adsorbed SiHN(CH3)2 on Si-terminated tetragonal MoSi2(112)
functional: r2SCAN+rVV10//rev-vdW-DF2
remark: the same calculation in rev-vdW-DF2 missed its lab check; the surface itself rearranges
formation energy (against CH4(g), NH3(g), SiH4(g) and H2(g)): 0.43 eV

CH3CH(CH3)O adsorbed on Cu(111)
functional: rev-vdW-DF2
remark: this method missed its lab check
formation energy (against CH4(g), H2O(g) and H2(g)): 1.67 eV

Ru(0001) with adsorbed C2
functional: r2SCAN+rVV10//rev-vdW-DF2
remark: the same calculation in rev-vdW-DF2 missed its lab check
formation energy (against CH4(g) and H2(g)): 3.14 eV

single F-for-O substitution in a low-density model of amorphous InGaZnO4 at 5.24 g/cm³, O site, d(O–Ga) = 1.82, 1.89 Å and d(O–Zn) = 2.03 Å in the pristine structure, EF = E_CBM, chemical potentials from ½F2 and ½O2
functional: DD-PBE0
remark: a learned potential made the glass; not checked against measurements; one site in one model; includes a lasting rearrangement of the glass
formation energy (charge -1): -0.17 eV

Ni(111) with adsorbed C2H5
functional: RPBE//rev-vdW-DF2
remark: the same calculation in rev-vdW-DF2 missed its lab check
formation energy (against CH4(g) and H2(g)): 1.97 eV

adsorbed CCHCHCC on Al-terminated RuAl(100)
functional: optB88-vdW//rev-vdW-DF2
remark: the same calculation in rev-vdW-DF2 missed its lab check
formation energy (against CH4(g) and H2(g)): 7.45 eV

interstitial N2 molecule in amorphous In-Ga-Zn oxide (In:Ga:Zn = 3:2:1), void-adjacent site where it sits as molecular N2 in charge state 0, neither N bonded to a metal, EF at the CBM, relative to N2 gas
functional: HISS
remark: a learned potential made the glass; not checked against measurements; without dispersion; one site in one model
formation energy (charge 0): 2.03 eV

missing oxygen atom in amorphous In-Ga-Zn oxide with In, Ga and Zn in the atomic ratio 1:4:1, mean over 6 sites with 3 Ga around the O site, Fermi level at the conduction band minimum, against ½O2
functional: HSE06
remark: a learned potential made the glass; not checked against measurements
formation energy (charge +2): 4.09 eV